{"formula": "RhAsS(010) slab", "sg": "Pca21, #29", "case": "thickness t = 5.8 Å", "xc": "PET-OMat-S+D3(BJ) (machine-learned potential)", "surface energy [J/m2]": 1.73}
{"formula": "Pd2NiSb6", "sg": "P-31m", "case": "(11-20) surface, 13.2 Å film", "xc": "r2SCAN+rVV10", "remark": "doubtful: it includes the strain energy of another functional's geometry", "surface energy [J/m2]": 0.90}
{"formula": "K2MgH4", "sg": "I4/mmm", "case": "(001) surface, 6.7 Å film", "xc": "DFT-r2SCAN", "surface energy [J/m2]": 0.14}
{"formula": "KBiSSe(11-20) slab", "sg": "R3m, #160", "case": "thickness t = 8.3 Å", "xc": "r2SCAN+rVV10", "surface energy [J/m2]": 0.43}
{"formula": "CsZnAs(010) slab", "sg": "C2/m, #12", "case": "thickness t = 8.3 Å", "xc": "DFT-PBEsol", "surface energy [J/m2]": 0.47}
{"formula": "AuInSn(110) slab", "sg": "F-43m, #216", "case": "thickness t = 9.3 Å", "xc": "PET-OMat-S (machine-learned potential)", "surface energy [J/m2]": 0.42}
{"formula": "Li2Cu2TiS4(001) slab", "sg": "I-42m, #121", "case": "thickness t = 16.8 Å", "xc": "DFT-PBEsol", "surface energy [J/m2]": 0.45}
{"formula": "TlHgCl3(100) slab", "sg": "Pnma, #62", "case": "thickness t = 9.1 Å", "xc": "SevenNet-l3i5 (machine-learned potential)", "surface energy [J/m2]": 0.11}
{"formula": "Nb5Ru(110) slab", "sg": "P4/mmm, #123", "case": "thickness t = 6.8 Å", "xc": "HISS", "remark": "doubtful: it includes the strain energy of another functional's geometry", "surface energy [J/m2]": 2.73}
{"formula": "CaCu2Al(11-20) slab", "sg": "R3m, #160", "case": "thickness t = 10.4 Å", "xc": "MS-PBEl", "remark": "doubtful: it includes the strain energy of another functional's geometry", "surface energy [J/m2]": 1.11}
{"formula": "Sr2GaNbO6(100) slab", "sg": "I4/m, #87", "case": "thickness t = 11.1 Å", "xc": "N12", "remark": "doubtful: it includes the strain energy of another functional's geometry", "surface energy [J/m2]": 1.11}
{"formula": "ZrAlMoN3", "sg": "I4mm", "case": "(110) surface, 4.3 Å film", "xc": "PET-OMAD-S (machine-learned potential)", "surface energy [J/m2]": 1.19}
{"formula": "Cd5S2Se3(100) slab", "sg": "C2, #5", "case": "thickness t = 14.2 Å", "xc": "DFT-r2SCAN", "surface energy [J/m2]": 0.73}
{"formula": "CdZnS2(100) slab", "sg": "Pmn21, #31", "case": "thickness t = 7.9 Å", "xc": "PET-OMat-S+D3(BJ) (machine-learned potential)", "surface energy [J/m2]": 0.52}
{"formula": "Cs2Li3At5(010) slab", "sg": "C2/m, #12", "case": "thickness t = 4.8 Å", "xc": "PET-MAD-S 1.6 (machine-learned potential)", "surface energy [J/m2]": 0.11}
{"formula": "Mg2Sn5(101) slab", "sg": "P4/mbm, #127", "case": "thickness t = 7.7 Å", "xc": "DFT-PBEsol", "surface energy [J/m2]": 0.59}